Simulation summary

Formula, Symmetry, System, Method, Remark, Result
BaCrF5, P212121, T/K = 600, r²SCAN+U, -, frequency below which heat is carried in 100 nm grains (50%) 47 cm-1; frequency below which heat is carried in 100 nm grains (90%) 276 cm-1
SrAg2SiSeS3, P1, -, r²SCAN, -, mean longitudinal polar phonon 22 meV
ScCuSi, P-62m, p-type conduction, HSE06 with spin–orbit coupling, -, Seebeck coefficient at 600 K (doping 1e+18 per cm³) -16 μV/K; Seebeck coefficient at 600 K (doping 1e+19 per cm³) -16 μV/K; Seebeck coefficient at 600 K (doping 1e+20 per cm³) -16 μV/K; Seebeck coefficient at 600 K (doping 1e+21 per cm³) -6 μV/K
Pb2Se5, P1, p-type conduction, HSE06 with spin–orbit coupling, -, Seebeck coefficient at 600 K (doping 1e+18 per cm³) 491 μV/K; Seebeck coefficient at 600 K (doping 1e+19 per cm³) 374 μV/K; Seebeck coefficient at 600 K (doping 1e+20 per cm³) 209 μV/K; Seebeck coefficient at 600 K (doping 1e+21 per cm³) 98 μV/K
Hf (hafnium), P63/mmc, -, PBEsol with spin–orbit coupling, -, superconducting temperature at other mu star (0.10) 7.0 K; superconducting temperature at other mu star (0.16) 4.5 K
VWMo2, Fm-3m, -, PBEsol with spin–orbit coupling, -, plasma energy 7.4 eV; root mean square Fermi speed 0.80 ×10⁶ m/s; states of both spins at Fermi level 0.49 per eV per atom; electron phonon coupling lambda 0.24; transport electron phonon coupling 0.23; phonon energy below which half of the transport coupling lies 28 meV
Cs2BaThS4, P2/m, T/K = 300, r²SCAN+rVV10, -, lattice thermal conductivity (a) 1.7 W/(m K); lattice thermal conductivity (b) 2.4 W/(m K); lattice thermal conductivity (c) 1.4 W/(m K)
InMo3Se3, P63/m, -, r²SCAN, -, mean phonon frequency 160 cm-1; Debye temperature of the mean phonon frequency 307 K; widest phonon gap 0 cm-1; zero point energy 29.7 meV/atom; isochoric specific heat at 298 K 0.257 J/(g K)
MnTiO3 (manganese(II) titanate), R3c, T/K = 600, r²SCAN+U, -, median free path (heat carriers) 16 nm; median speed (heat carriers) 3.9 km/s; median lifetime (heat carriers) 3.1 ps
Nd2MgSnO6, P21/c, -, r²SCAN, -, mean on site force constant (Nd) 214 N/m; mean on site force constant (Mg) 169 N/m; mean on site force constant (Sn) 462 N/m; mean on site force constant (O) 181 N/m
CuGa2Cl8 (copper(II) tetrachlorogallate), P21/c, -, r²SCAN+rVV10, -, rms displacement along one axis at 0 K (Cu) 0.057 Å; rms displacement along one axis at 0 K (Ga) 0.052 Å; rms displacement along one axis at 0 K (Cl) 0.067 Å
MgAlO(PO4), P21/c, -, r²SCAN, -, static permittivity 5.4
marcasite iron(II) disulfide, -, electrons in the conduction band, r²SCAN with spin–orbit coupling, "The undoped crystal's own electrons and holes change the coefficient by 10 μV/K or more up to 10¹⁸ per cm³ at 900 K, and the second set's often at heavier doping and lower temperature too. Those values hang on the gap, and on giving electrons and holes the same relaxation time. r2SCAN usually makes a gap too narrow. HSE06 gives these bands a gap of 2.24 eV", Seebeck coefficient at 600 K (doping 1e+18 per cm³) -832 μV/K; Seebeck coefficient at 600 K (doping 1e+19 per cm³) -633 μV/K; Seebeck coefficient at 600 K (doping 1e+20 per cm³) -436 μV/K; Seebeck coefficient at 600 K (doping 1e+21 per cm³) -244 μV/K
Ca2GeO4 (calcium orthogermanate), Pnma, T/K = 600, r²SCAN, -, cubic forces at classical thermal displacements percent of harmonic 23; four phonon percent of heat carrying phonons scattering 7; tunnelling percent of conductivity 15
Rb2Nb3Cl9, C2/m, T/K = 300, r²SCAN+rVV10, -, frequency below which heat is carried (50%) 20 cm-1; frequency below which heat is carried (90%) 71 cm-1
In6TeO12, R-3, T/K = 300, r²SCAN, -, frequency below which heat is carried in 100 nm grains (50%) 66 cm-1; frequency below which heat is carried in 100 nm grains (90%) 199 cm-1